VMnLiF₆ (space group P3̄1c) by DFT (PBE) → net moment 0.33 μB per atom